Simulation summary

At the RPBE level, the Ti vacancy on the Si/Ti-terminated (001) surface of C49 TiSi2 (ideal truncation of the bulk crystal) (remark: the same calculation in r2SCAN missed its lab check on pure metals' adatoms; a lower path may exist; a lower form of the defect may exist; uses lower magnetic states in which it wasn't relaxed; this ideal face wouldn't be stable in equilibrium) shows a migration energy E_m for motion along [100] of 2.22 eV.

According to HSE06, vacancy-mediated S diffusion on the O sublattice in bixbyite In2O3 (#206) (path: the lowest for long-range travel, charge +2) (remark: not checked against measurements) has a diffusion barrier of 2.42 eV.

According to PBEsol, the Al adatom on Al-terminated A15 Mo3Al(210) (bulk-terminated, minimum-surface-energy termination) (remark: the same calculation in r2SCAN missed its lab check on pure metals' adatoms; this ideal face wouldn't be stable in equilibrium) has a migration energy E_m for motion along [001] of 1.46 eV and an E_m (⊥ [001]) of 2.36 eV.

At the r2SCAN level, V_Hf–V_Al complex in AlHf (#63) (remark: this method missed its lab check on diffusion in compounds; a lower path may exist) shows an a-axis diffusion barrier of 0.90 eV, a diffusion activation energy Q along the a axis, defect formation plus migration, stoichiometric composition at 300 °C of 5.54 eV, a migration barrier along b of 2.39 eV, an activation energy for diffusion along b (formation + migration), stoichiometric crystal at 300 °C of 7.03 eV, an activation energy for migration along [001] of 1.02 eV and an activation energy for diffusion along c (formation + migration), stoichiometric crystal at 300 °C of 5.65 eV.